chalcopyrite-type ZnGeP2 by derived from HSE06, and from the study of doping limits (r2SCAN, against HSE06's band edges) -> doping-limit window width 1.81 eV
Li3MgBeAl7Sb4Te8 [P1, #1] by derived from HSE06, and from the study of doping limits (r2SCAN+rVV10, against HSE06's band edges) -> doping-limit window width 0.20 eV